α-cristobalite SiO2(101) with 4.9 single silanols per nm², band of the antisymmetric deformation of CH3 bonded to In (4 modes per cell) at the reacting site after the step O-H* + InMe3 → O-InMe2* + CH4, 1.6 nm² cell / r2SCAN+rVV10 (remark: such values missed their lab check in r2SCAN+rVV10; the product may have lower forms) / minimum harmonic wavenumber among the band's modes 1437 cm-1 / harmonic vibrational frequency of the band's highest mode 1446 cm-1
H-saturated Si(100)-2×1 (two H per dimer, one on each Si), band of the bend of SiH bonded to three Si (6 modes per cell) at the reacting site after the step Si-H* + SiCl4 → Si-SiCl3* + HCl, in-plane cell area of 1.2 nm² / r2SCAN+rVV10 (remark: the product may have lower forms) / minimum harmonic wavenumber among the band's modes 604 cm-1 / harmonic vibrational frequency of the band's highest mode 640 cm-1